diamond (C), Sn_C-O_C by r2SCAN -> minimum computed energy of the pair at 2.52 Å relative to the pair at its shortest separation (total charge +2) 2.46 eV, minimum computed energy of the pair at 2.95 Å relative to the pair at its shortest separation (total charge +2) 2.21 eV, minimum computed energy of the pair at 3.56 Å relative to the pair at its shortest separation (total charge +2) 2.83 eV
SrGe2B2O8 (100) surface [Pnma, no. 62], top layer O (out of 3 O), then 2 B, 2 O (out of 3 O) and 2 O by r2SCAN -> surface energy 0.60 J m-2
Nb3Bi (110) surface [Pm-3n, no. 223], top layer Bi, then Nb and, on the other side, top layer Nb, then Nb and Nb by r2SCAN -> average surface energy 1.85 J m-2, mean tensile surface stress τ (in-plane average) 3.4 N/m
LaBi3Se6 [P21/m], Bi on La's site, in the growth that favours it most by r²SCAN+rVV10 with HSE06 band edges (remark: further charges may be stable) -> ΔEf(q = 0) with the Fermi energy at the VBM 0.17 eV